DFT results

## amorphous mixed oxide of indium, gallium and zinc in the atomic proportions 1:2:1, Zn atom (bonded to 5 O; 2.67 Å from the defect) at interstitial H (charge +1; as a hydroxyl; nearest metals Ga at 2.4 Å, Zn at 2.7 Å, In at 2.7 Å, Ga at 2.8 Å and In at 3.0 Å)
LAK on r2SCAN geometries results
remark: such values missed their lab check; a learned potential made the glass; the sign means little, as η is near 1
quadrupole coupling C_Q of ⁶⁷Zn: 15.3 MHz

## short-circuited HfN(111)/Hf$_{0.5}$Zr$_{0.5}$O$_2$(001)/HfN(111) capacitor with a polar Pca2_1 film and Hf-terminated electrodes, 8 cation planes thick, ordered alloy, rock-salt HfN strained to fit the film, abrupt single-domain model, polarization counted from cubic fluorite
r2SCAN+rVV10 results
remark: not checked against measurements
lower principal strain of the electrode to fit the film (positive if tensile): -5.3 %
higher principal strain of the electrode to fit the film (positive if tensile): -5.1 %